Simulation summary

AuGa8 (space group No. 139) | DFT (r2SCAN) | density 7.90 g/cm3
PtAu4Zn5 (space group No. 123) | DFT (r2SCAN) (remark: elastically unstable) | density 14.2 g/cm3
K2Au2P2Se6 (space group No. 12) | r2SCAN+rVV10 | density 5.24 g/cm3
Sr8La3Ru3O21 (space group No. 1) | DFT (r2SCAN) | density 5.59 g/cm3